Crystal & Symmetry & Method & Remark & Magnetic moment per atom [μB per atom] \\
\hline
Rb2NaCoCl6 & Immm & r2SCAN+U & - & 0.00 \\
Cu3Sc3Sb4 & I-43d & r2SCAN meta-GGA & - & 0.00 \\
Si4As2S11 & Amm2 & r2SCAN meta-GGA & - & 0.00 \\
chalcopyrite copper gallium sulfide & I-42d & r2SCAN meta-GGA & - & 0.00 \\
Mn6Ni3CdF20 & P2 & r2SCAN+U & the magnetic order is undecided & 0.80 \\
CoLuSi3 & Cmmm & r2SCAN meta-GGA & - & 0.00 \\
TiNiAs & Pnma & DFT (PBE) & - & 0.00 \\
Ag3SbTe3 & R-3 & r2SCAN+rVV10 & - & 0.00 \\
Ni6Sc7Sb7 & R3 & DFT (PBE) & - & 0.00 \\
VNiNa2Cl6 & R3 & r2SCAN+U & - & 0.10 \\
AlLa3O6 & Cmc2_1 & HSE06 hybrid DFT & - & 0.00 \\
Ba2Bi3 & Pmmm & DFT (PBE) & - & 0.00 \\
W2Mn3Sr3O12 & C2 & r2SCAN meta-GGA & - & 0.00 \\
Gd2OSe2 & Pnma & r2SCAN+rVV10 & - & 0.00 \\
Ni2Li3O5 & C2 & r2SCAN+U & the magnetic order is undecided & 0.10 \\
nickel oxide (NiO) & R3m & r2SCAN+U & - & 0.00 \\